Calculated properties

When the reaction Rh(MeCp)(chd)* → Rh(cyclo[C(CH2)CHCHCHCH])(chd)* + H* on Rh(211) precovered with 1.7 (MeCp) per nm² (1.78 nm² cell, chd: 1,3-cyclohexadiene) is calculated with harmonic transition-state theory on optB88-vdW//rev-vdW-DF2 (remark: the same calculation in rev-vdW-DF2 missed its lab check on clean surfaces' barriers; the layer has a lower arrangement that the search missed; may be too fast, as any rise to the separated fragments isn't counted), the common logarithm of the reaction probability per surface collision from the gas phase at 300 °C, layer blocking not included is 0.0. We ran harmonic transition-state theory on r2SCAN+rVV10//rev-vdW-DF2 on the reaction Mo(CH2CHCH2)Cp(CO)2* → Mo(CH2CHCH2)Cp(CO)* + CO* on Mo(321) precovered with 10.8 O per nm² (1.67 nm² cell) (remark: the same calculation in rev-vdW-DF2 missed its lab check on clean surfaces' barriers; the barrier may be far too high, as the path may not begin at the reactant's lowest pose; the saddle has no imaginary mode on a rigid slab; may be too fast, as any rise to the separated fragments isn't counted) and found that its common logarithm of the reaction probability per surface collision from the gas phase at 300 °C, layer blocking not included is -8.4.